Simulation summary

Sc substituting for Al at the coincidence interface of Al3Sc(111) with Ti-terminated TiN(111), most stable site, one antisite atom per 0.87 nm², matched at 1:4 surface cells, rotated by 0°, TiN strained by -3.4% and -3.4% by r2SCAN meta-GGA (remark: an idealized interface, with no sites tried inside the TiN) => minimum Sc-Sc interatomic distance measured from the antisite atom 2.87 Å, minimum Sc-Al separation at the Sc antisite 2.89 Å, Hirshfeld spin moment of the Sc antisite atom 0.00 Bohr magnetons, Voronoi volume of the Sc antisite 17.9 Å^3